DFT results

revPBE+D3 gives pyrite-type osmium ditelluride a ΔEf of -0.15 eV/atom.